According to SevenNet-l3i5 (machine-learned potential), MgZn2As2 (P-3m1) has a lowest zone-center optical phonon frequency (negative if imaginary) of 47.36 cm⁻¹.
At the r²SCAN level, Cd5MgS4Te2 (Pmm2) shows a V/N of 28.0 Å³ per atom.
At the r²SCAN level, Hg4SnSe5 (I4/mmm) shows a formation energy from the elements of -0.20 eV/atom.
According to WC, ordered Mg0.4Zn0.6S (I-4m2) has a formation energy from the elements of -1.14 eV/atom.